Simulation summary

| compound | space group | functional | calculated distance of the optical gap E_opt from 3.1 eV [eV] |
|---|---|---|---|
| tetragonal RbLiS | P4/nmm | derived from G0W0 with the Bethe-Salpeter equation (from r2SCAN) | 1.32 |
| cubic KNa2P | Fm-3m | derived from G0W0 with the Wannier-Mott model (from r2SCAN) | 0.82 |